DFT results

DFT (r2SCAN) run on MgMoN2 [P63/mmc], +2% uniaxial strain along [0001], other dimensions held finished: static k value = 15.6
DFT (r2SCAN) run on CaSc2SnO6 [R3], on the lattice of CaY2SnO6 finished: static k value = 22.3
DFT (PBEsol) run on tetragonal scheelite bismuth vanadate [I4_1/a], under uniaxial strain of +1% in the [001] direction finished: static k value = 55.1; vs experimental value: unstrained BiVO4 (monoclinic scheelite): static permittivity 68 (ceramic, at microwave frequency)
DFT (r2SCAN) run on barium stannate (BaSnO3) [R-3c] finished: static k value = 18.3; vs experimental value: BaSnO3 (perovskite, Pm-3m): static permittivity 20 (ceramic, 293 K, at 1 MHz)
DFT (PBEsol) run on BaPtH2 [R-3m] (remark: doubtful: it relaxed to a cell whose proportions differ from the given one's by over 8%) finished: static k value = 16.8
DFT (PBEsol) run on NaLuPo2 [R-3m], under uniaxial strain of +0.8% in the [11-20] direction (remark: doubtful) finished: static k value = 18.2
DFT (PBEsol) run on K2NaP [F-43m] (remark: doubtful) finished: static k value = 18.3
DFT (PBEsol) run on Ga3AlPAs3 [Pmm2], under uniaxial strain of +0.75% in the [010] direction (remark: doubtful) finished: static k value = 14.0